{"formula": "Hf6NbCr2In3", "sg": "Cmmm", "xc": "DFT (r2SCAN)", "mean atomic volume [Å³/atom]": 20}
{"formula": "Re2FeSn3", "sg": "Cmmm", "xc": "hybrid DFT (HSE06)", "remark": "doubtful", "formation energy [eV atom⁻¹]": 0.2}